La2CuO4 in Cmce
functional: LDA+SOC
density of states N(E) averaged over approximately EF ± 0.4 eV: 0.157 states/eV per atom

NiPt2Ag3Bi6 in R-3
functional: r2SCAN
density of states N(E) averaged over approximately EF ± 0.4 eV: 0.358 states/eV per atom
highest zone-center phonon frequency of the computed cell: 155.0 1/cm
mixing energy relative to PtAgBi2 and NiAgBi2 in the P-3m1 structure: 1.059 meV/atom